Calculated properties

Compound; Space group; System; Method; Remark; Result
Sn2Mn6C3; P4_2/m; -; r2SCAN; -; mean atomic volume 13.1 Å³/atom
(10-11) InCuIrCoHf3Sb2 surface; P3m1; NM calculation; r2SCAN; may be polar; surface energy per unit area 1.77 J m-2
cubic VSrO3; Pm-3m; -; r2SCAN; -; bulk modulus K 198 GPa
ScCsC6Te2; P2_1/m; -; r²SCAN+rVV10; -; E_form -0.52 eV per atom
(210) AlPtMgLi surface; F-43m; -; r2SCAN; -; WF 3.68 eV
Cu8Ge3; C2/m; -; r2SCAN; -; "density 8.72 g cm⁻³; energy above the convex hull of competing phases 62 meV atom⁻¹; E_coh 3.83 eV per atom; D(EF) 0.31 per eV per atom"
YCaO2; P4/nmm; -; r2SCAN; -; calculated electronic band gap 0.00 eV
Ir5OsRuW5; P2/m; -; r2SCAN; -; total magnetic moment per atom 0.00 μB per atom